Q: What does PBEsol give for NaSc7N7 (P4/mmm) (remark: the magnetic order is undecided)?
A: The net spin moment is 0.04 Bohr magnetons per atom.

Task: estimate the r²SCAN+rVV10 result for CuZn4S4Cl (P213, No. 198).
Answer: E_f -0.87 eV atom⁻¹